First-principles data

| Compound | Symmetry | Case | Method | Remark | Result |
|---|---|---|---|---|---|
| Ga5In2P3Sb4 | R3m | - | HISS | - | calculated E_g^dir 0.292 eV |
| hexagonal lithium phosphide | P6_3/mmc | - | PET-OMAD-S (machine-learned potential) | without LO-TO splitting | highest-frequency Γ mode without LO–TO splitting 485 cm⁻¹ |
| MgSrSb | I4/mmm | - | DFT-HSE06 | - | atomic volume 29.6 Å3/atom |
| SbSeCl | P3m1 | - | DFT (LDA) | - | atomic volume 26.1 Å3/atom |
| AgCuCdGeSeS3 | P1 | - | DFT-HSE06 | - | direction-averaged hole mass m_h (harmonic mean) 0.414 m_0; excess enthalpy over a mechanical mixture of I-4 AgCuCdGeSe4 and I-4 AgCuCdGeS4 3.044 meV per atom |
| Ga3In2P2Sb3 | R3m | - | DFT-r2SCAN | doubtful | c-axis lattice thermal conductivity at 300 K 6.822 W/(m K) |
| Y3Ag2In | P4/mmm | - | DFT-r2SCAN | - | a 3.649 Å; lattice parameter c 11.16 Å; calculated density 6.674 g/cm^3; mean distance to the closest neighbouring atom 3.157 Å; Ag–neighbour distance averaged over the 8 closest atoms 3.146 Å |
| CdPb3SSe3 | Imm2 | biaxially strained by +1% in the (001) plane | DFT-HSE06 | - | calculated band gap 1.41 eV |
| Ag5Ge | C2/m | - | DFT-HSE06 | - | lowest ω_opt(Γ) (< 0 if imaginary) 61.29 cm⁻¹ |
| AlAgCo2 | P3m1 | -1% uniaxial deformation along [1-100] | SevenNet-l3i5 (machine-learned potential) | without LO-TO splitting | highest-frequency Γ mode without LO–TO splitting 311 cm⁻¹ |
| ordered In0.25Al0.75N | R3m | biaxially strained by +3.6% in the (0001) plane | DD-r2SCANH | - | calculated band gap 3.05 eV |
| ordered ZrS1.5Se0.5 | Pm | - | rVV10 | - | direction-averaged hole mass m_h (harmonic mean) 0.676 m_0; G_H 23.40 GPa; VRH-averaged elastic modulus E 58.10 GPa; VRH Poisson's ratio 0.241 |